DFT results

formula & case & functional & remark & result \\
\hline
bare Ru(0001) & reaction CCTBA → Co2(CO)5(C6H10)* + CO* (CCTBA = dicobalt hexacarbonyl tert-butylacetylene), 1.01 nm² cell & r²SCAN+rVV10 & not checked against measurements; other bonds change too & E(adsorbed products) − E(separated reactants), with the surface annealed -7.62 eV \\
Mo (110), bare & reaction C3H10NSi* + H2 → C3H11NSi + H* at a full inhibitor layer of hexamethyldisilazane (bound by SiMe3(NHSiMe3) → SiC3H10N* + SiC3H9*; 1.3 per nm²), simulation cell cross-section 1.54 nm² & r²SCAN+rVV10 & this method missed its lab check on layers' densities and losses & reaction energy with the products still adsorbed, referenced to the separated reactants -0.50 eV; reaction energy to the fully separated products, referenced to the separated reactants 0.77 eV; energy cost of desorbing the volatile by-product 1.27 eV \\
the reaction CH3NH2* → CH3* + NH2* on Ir(111) & - & rev-vdW-DF2 & not checked against measurements & reaction energy relative to isolated adsorbed species, without coadsorbate interactions 0.23 eV \\
CoHCl* → CoCl* + H* on Co(0001) & - & optB88-vdW//rev-vdW-DF2 & this method puts whole depositions too far uphill & reaction energy relative to isolated adsorbed species, without coadsorbate interactions -0.04 eV \\
Si0.5Ge0.5(100)-(2×1), with one Cl on each dimer atom & etch step (*Si)SiCl3 + H(g) → *Si• + SiHCl3(g) (H• breaking the last Si-Si back bond; once the site has reacted with 2 Cl2), 1.22 nm² cell & RPBE//r²SCAN+rVV10 & not checked against measurements; includes the strain of a crowded layer; one random arrangement of the alloy; other bonds change too & energy of the separated products relative to the separated reactants -5.15 eV; reaction energy from the separated reactants to the adsorbed products, before desorption -4.95 eV; energy of the desorbed gaseous product relative to its adsorbed state -0.19 eV \\
Ru(CH3)Cl3(a) → RuCl3(a) + CH3(a) at the Al-terminated RuAl(100) surface & - & RPBE//rev-vdW-DF2 & this method puts whole depositions too far uphill; a bond is so stretched that an adsorbate may be little more than its pieces & reaction energy relative to isolated adsorbed species, without coadsorbate interactions -0.04 eV \\
amorphous SiO2 with 4.1 OH/nm² & reaction O-H* + HfCl4 → O-HfCl3* + HCl at a full inhibitor layer of butylphosphonic acid (bound by BuPO3H2 + OH* → PC4H10O3* + H2O; 3.4 per nm²), simulation cell cross-section 1.45 nm² & ωB97M-V//r²SCAN+rVV10 & not checked against measurements; one patch of a glass that a learned potential made; the separated products may be too high; the slab has a lower form & reaction energy to the fully separated products, referenced to the separated reactants -0.43 eV \\
clean TiSi2(001) with the C54 structure & reaction MoO2Br2 → MoO2* + Br* + Br* (in which further bonds part too), simulation cell cross-section 1.57 nm² & RPBE//r²SCAN+rVV10 & not checked against measurements; other bonds change too; the slab has a lower form & reaction energy with the products still adsorbed, referenced to the separated reactants -4.41 eV \\
amorphous HfO2 with 6.7 OH/nm² & reaction [C4H9S]* + Hf(OtBu)4 → OtBu* + [C4H9S]Hf(OtBu)3 (Hf(OtBu)4 = tetrakis(tert-butoxo)hafnium) at a full inhibitor layer of butanethiol (bound by BuSH + OH* → C4H9S* + H2O; 3.3 per nm²), simulation cell cross-section 1.19 nm² & HSE06-D3(BJ)//r²SCAN+rVV10 & not checked against measurements; one patch of a glass that a learned potential made; the separated products may be too high & reaction energy to the fully separated products, referenced to the separated reactants 0.44 eV \\
a-Hf2Si2O5N2 & reaction Hf-N + H2O → Hf-OH + H-N of one molecule with one Hf-N bond, one selected typical bond of 2.08 Å, first shell of 5 O + 2 N around the attacked Hf and 1 Si + 2 Hf around the departing N, where the angles to the bond are 106° and 122° & r²SCAN+rVV10 & this method missed its lab check on reaction energies; a learned potential made the glass; other bonds change too; the search is unsure in glasses with a metal; the attacked bond doesn't fully break & net reaction energy E_rxn (reference: molecule in vacuum and empty glass matrix, negative values favorable) 0.17 eV \\
the reaction NH* → H* + N* on Al/Ir-terminated IrAl(110) & - & r²SCAN+rVV10//rev-vdW-DF2 & not checked against measurements & reaction energy relative to isolated adsorbed species, without coadsorbate interactions 0.35 eV \\
the reaction hfac* + H2O* → Hhfac* + OH* on Rh(111) & Hhfac: hexafluoroacetylacetone (enol), hfac: hexafluoroacetylacetonate & RPBE//rev-vdW-DF2 & not checked against measurements & reaction energy relative to isolated adsorbed species, without coadsorbate interactions 0.25 eV \\
the reaction Ta(NH2)F5* → TaF5* + NH2* on N-terminated ε-TaN(10-11) & - & r²SCAN+rVV10//rev-vdW-DF2 & this method puts whole depositions too far uphill; a bond is so stretched that an adsorbate may be little more than its pieces & reaction energy relative to isolated adsorbed species, without coadsorbate interactions -1.16 eV \\
reaction AlCl* → Al* + Cl* on Al-terminated θ-CuAl2(001) & - & r²SCAN+rVV10//rev-vdW-DF2 & this method puts whole depositions too far uphill & reaction energy relative to isolated adsorbed species, without coadsorbate interactions -0.25 eV \\
amorphous Al2O3 with 7.2 OH per nm² & reaction O-H* + Si3H8 → O-SiH2(SiH3)* + SiH4, 1.11 nm² cell & ωB97M-V//r²SCAN+rVV10 & not checked against measurements; one patch of a glass that a learned potential made; other bonds change too; the slab has a lower form & reaction energy with the products still adsorbed, referenced to the separated reactants -1.83 eV; reaction energy to the fully separated products, referenced to the separated reactants -1.46 eV; energy cost of desorbing the volatile by-product 0.37 eV \\
CH3CH(ads) → CH2CH(ads) + H(ads) on CoAl(110) with mixed Al/Co termination & - & optB88-vdW//rev-vdW-DF2 & not checked against measurements & reaction energy relative to isolated adsorbed species, without coadsorbate interactions -0.45 eV \\